DFT results

compound	space group	case	functional	remark	result
intermetallic Ti₃Rh₄Au(10-10) surface	R-3m	6.3 Å thick layer	hybrid DFT (HSE06)	-	work function Φ 4.01 eV
hafnium zirconium vanadium sulfide (HfZrVS₆)	R3	freestanding sheet, 1 ML	HSE06+D3(BJ)	doubtful	calculated electronic band gap 0.81 eV
intermetallic MnPt₂Pd₆	C2/m	-	DFT-PBEsol	not the ground state	V/N 14.5 Å³ per atom
LiYI4	P2/m	sheet, 2 layers	DFT (LDA)	-	ionization potential (IP) 6.38 eV
Cu3VSSe3	R3m	-	PET-OMAD-S+D3(BJ) (machine-learned potential)	-	heat of formation -0.42 eV atom⁻¹
intermetallic La₂Au₄Ag₃	Fmmm	-	DFT (r2SCAN)	-	heat of formation -0.54 eV atom⁻¹
Pb₅SSe₂Te₂(1 0 0) surface	Immm	8.8 Å thick layer	DFT (r2SCAN)	-	calculated electronic band gap 0.91 eV
lithium barium zirconium sulfide (Li₂Ba₂ZrS₅)	C2/m	substitutional Pt impurity at the Li site, 1/6 substitution	SevenNet-l3i5 (machine-learned potential)	-	energy of substitution 1.91 eV